Simulation summary

the reaction cyclo[C(CH2CH3)CH2CH2CHCH]* → EtCpH* + H* on Si-terminated NiSi2(111) (EtCpH: 1-ethylcyclopentadiene) was studied in harmonic transition-state theory on r2SCAN+rVV10//rev-vdW-DF2 (remark: the same calculation in rev-vdW-DF2 missed its lab check on barriers; the barrier may be too low, as DFT didn't follow the whole path), where its base-10 logarithm of the forward reaction rate constant in s⁻¹ at 200 °C equals 1.3, its base-10 logarithm of the forward reaction rate constant in s⁻¹ at 300 °C equals 3.3, its base-10 logarithm of the forward reaction rate constant in s⁻¹ at 400 °C equals 4.7 and its log10 of the reverse rate coefficient in s⁻¹ per surface site at 300 °C, for unit coverages of the reacting species equals 4.7.

Within harmonic transition-state theory on RPBE//rev-vdW-DF2, the surface reaction C₂H₄* + O* ⟶ CH₂CH* + OH* on the Mo(110) slab is found to have a log10 of the forward rate constant in s⁻¹ at 200 °C, per site at unit coverages of -1.5, a log10 of the forward rate constant in s⁻¹ at 300 °C, per site at unit coverages of 1.1, a log10 of the forward rate constant in s⁻¹ at 400 °C, per site at unit coverages of 2.9 and a log10 of the reverse rate coefficient in s⁻¹ per surface site at 300 °C, for unit coverages of the reacting species of 6.7.

the surface reaction CH₃NH_ads → CH₃N_ads + H_ads on NiSi(010) terminated by both Ni and Si atoms (axis convention b < a < c) was studied in harmonic transition-state theory on RPBE//rev-vdW-DF2, where its base-10 logarithm of the forward reaction rate constant in s⁻¹ at 200 °C equals 3.8, its base-10 logarithm of the forward reaction rate constant in s⁻¹ at 300 °C equals 5.5, its base-10 logarithm of the forward reaction rate constant in s⁻¹ at 400 °C equals 6.7 and its log10 of the reverse rate coefficient in s⁻¹ per surface site at 300 °C, for unit coverages of the reacting species equals 2.3.

Within harmonic transition-state theory on RPBE//rev-vdW-DF2, splitting of Al(CH₃)₂* into co-products Al(CH₃)* and CH₃* on the (10-15) face of ruthenium is found to have a base-10 logarithm of the forward reaction rate constant in s⁻¹ at 200 °C of 12.7, a base-10 logarithm of the forward reaction rate constant in s⁻¹ at 300 °C of 12.7, a base-10 logarithm of the forward reaction rate constant in s⁻¹ at 400 °C of 12.7 and a log10 of the reverse rate coefficient in s⁻¹ per surface site at 300 °C, for unit coverages of the reacting species of 5.5.

the MoSi₂(10-11) surface reaction CH₃F* → CH₃* + F* (hexagonal crystal structure, Si-terminated slab) was studied in harmonic transition-state theory on r2SCAN+rVV10//rev-vdW-DF2 (remark: the same calculation in rev-vdW-DF2 missed its lab check on barriers), where its base-10 logarithm of the forward reaction rate constant in s⁻¹ at 200 °C equals 5.3, its base-10 logarithm of the forward reaction rate constant in s⁻¹ at 300 °C equals 6.5, its base-10 logarithm of the forward reaction rate constant in s⁻¹ at 400 °C equals 7.4, its log10 of the reverse rate coefficient in s⁻¹ per surface site at 300 °C, for unit coverages of the reacting species equals -13.2 and its log10 of the reaction probability per incident gas molecule at 300 °C equals -5.6.

the surface dissociation step Ti(NH₂)F₄* + * → Ti(NH₂)F₃* + F* on N/Ti-terminated TiN(100) was studied in harmonic transition-state theory on rev-vdW-DF2 (remark: this method missed its lab check on barriers), where its base-10 logarithm of the forward reaction rate constant in s⁻¹ at 200 °C equals -1.4, its base-10 logarithm of the forward reaction rate constant in s⁻¹ at 300 °C equals 1.1, its base-10 logarithm of the forward reaction rate constant in s⁻¹ at 400 °C equals 2.8 and its log10 of the reverse rate coefficient in s⁻¹ per surface site at 300 °C, for unit coverages of the reacting species equals 0.6.

Within harmonic transition-state theory on r2SCAN+rVV10//rev-vdW-DF2, the elementary step *Al(CH₃CH(CH₂)CH₃)2F → *Al(CH₃CH(CH₂)CH₃)F + *CH₃CH(CH₂)CH₃ over the Al-terminated Al₃Ta (110) facet (remark: the same calculation in rev-vdW-DF2 missed its lab check on barriers) is found to have a base-10 logarithm of the forward reaction rate constant in s⁻¹ at 200 °C of 7.2, a base-10 logarithm of the forward reaction rate constant in s⁻¹ at 300 °C of 8.4, a base-10 logarithm of the forward reaction rate constant in s⁻¹ at 400 °C of 9.2, a log10 of the reverse rate coefficient in s⁻¹ per surface site at 300 °C, for unit coverages of the reacting species of 10.6 and a log10 of the reaction probability per incident gas molecule at 300 °C of 0.0.

Within harmonic transition-state theory on optB88-vdW//rev-vdW-DF2, the reaction Co(tmeda)Cl2* + SiH3* → Co(tmeda)Cl* + SiH3Cl* on Co/Si-terminated CoSi(100) (tmeda: tetramethylethylenediamine) (remark: the same calculation in rev-vdW-DF2 missed its lab check on barriers; the barrier may be far too high, as the path may not begin at the reactant's lowest pose) is found to have a log10 of the forward rate constant in s⁻¹ at 200 °C, per site at unit coverages of 7.7, a log10 of the forward rate constant in s⁻¹ at 300 °C, per site at unit coverages of 8.7, a log10 of the forward rate constant in s⁻¹ at 400 °C, per site at unit coverages of 9.4 and a log10 of the reverse rate coefficient in s⁻¹ per surface site at 300 °C, for unit coverages of the reacting species of 10.4.